{"formula": "epsilon-iron monosilicide", "sg": "P2₁3", "case": "+1.6% uniaxial strain along [111], other dimensions held", "xc": "DFT-PBEsol", "⟨d_NN⟩ [Å]": 2.270, "minimum distance from Fe to its nearest neighbors [Å]": 2.264, "largest Fe–ligand distance in the first coordination shell [Å]": 2.741}
{"formula": "Hf2TaCN2", "sg": "Pm", "case": "on the lattice of Hf2ZrCN2", "xc": "DFT-PBEsol", "⟨d_NN⟩ [Å]": 2.252, "average distance from the Ta site to its 6 nearest neighbors [Å]": 2.272}
{"formula": "CrTiN₂", "sg": "P6₃/mmc", "case": "on the lattice of CrMoN2", "xc": "DFT-PBE", "⟨d_NN⟩ [Å]": 2.084, "average distance from the Ti site to its 6 nearest neighbors [Å]": 2.151}
{"formula": "Hf₂CN", "sg": "P4/mmm", "case": "-2.4% biaxial strain in the (001) plane, other dimensions held", "xc": "DFT-PBEsol", "⟨d_NN⟩ [Å]": 2.220, "minimum distance from N to its nearest neighbors [Å]": 2.220, "largest N–ligand distance in the first coordination shell [Å]": 2.273}
{"formula": "hafnium germanate", "sg": "P4̄m2", "case": "on the lattice of HfZrO4", "xc": "DFT-PBE", "⟨d_NN⟩ [Å]": 2.013, "average distance from the Ge site to its 4 nearest neighbors [Å]": 1.999}
{"formula": "WMo₂ReS₈", "sg": "P3m1", "case": "+3.6% biaxial strain in the (0001) plane, other dimensions held", "xc": "PBE+D3(BJ)", "⟨d_NN⟩ [Å]": 2.419, "minimum distance from Mo to its nearest neighbors [Å]": 2.426, "largest Mo–ligand distance in the first coordination shell [Å]": 2.427}
{"formula": "ZrVN₂", "sg": "R3̄m", "case": "on the lattice of ZrTiN2", "xc": "DFT (r2SCAN)", "⟨d_NN⟩ [Å]": 2.190, "average distance from the V site to its 6 nearest neighbors [Å]": 2.167}
{"formula": "ZnN2H4Se", "sg": "P21", "case": "on the lattice of ZnN2H4Te", "xc": "DFT-PBEsol", "⟨d_NN⟩ [Å]": 1.349, "average distance from the Se site to its 6 nearest neighbors [Å]": 2.690}
{"formula": "Fe₂BiCl", "case": "sheet", "xc": "DFT-PBEsol", "⟨d_NN⟩ [Å]": 2.485, "separation of the outermost nuclei along the surface normal [Å]": 3.795, "lattice parameter a [Å]": 3.434, "average distance from the Bi site to its 4 nearest neighbors [Å]": 2.720}
{"formula": "LaYAl₂O₆", "sg": "I4̄2m", "case": "+1.6% uniaxial strain along [100], other dimensions held", "xc": "DFT-PBEsol", "⟨d_NN⟩ [Å]": 1.998, "minimum distance from Y to its nearest neighbors [Å]": 2.334, "largest Y–ligand distance in the first coordination shell [Å]": 2.671}
{"formula": "Zr2SiGe", "sg": "Pmn21", "case": "-3% biaxial strain in the (001) plane, other dimensions held", "xc": "DFT-PBEsol", "⟨d_NN⟩ [Å]": 2.566, "minimum distance from Zr to its nearest neighbors [Å]": 2.649, "largest Zr–ligand distance in the first coordination shell [Å]": 2.928}
{"formula": "zinc germanium nitride", "sg": "P3m1", "case": "on the lattice of ZnSiN2", "xc": "DFT-PBE", "⟨d_NN⟩ [Å]": 1.841, "average distance from the Ge site to the atoms in its nearest-neighbour shell [Å]": 1.757}